| crystal | system | functional | remark | mean phonon-defect scattering rate from the mass change alone (2 THz) [ns⁻¹] | mean phonon-defect scattering rate from the mass change alone (3 THz) [ns⁻¹] | mean phonon-defect scattering rate from the mass change alone (4 THz) [ns⁻¹] | mean phonon-defect scattering rate from the mass change alone (6 THz) [ns⁻¹] | mean phonon-defect scattering rate from the mass change alone (8 THz) [ns⁻¹] | mean phonon-defect scattering rate from the mass change alone (12 THz) [ns⁻¹] |
|---|---|---|---|---|---|---|---|---|---|
| 3C-silicon carbide | Bi-on-C substitution, charge +1, no free-carrier scattering, 1e20 defects/cm³ | PBEsol (partly with r2SCAN force constants) + T-matrix and Boltzmann transport | the same calculation in r2SCAN missed its lab check on dopants that give free carriers | 7.0 | 140 | 780 | 100 | 64 | 95 |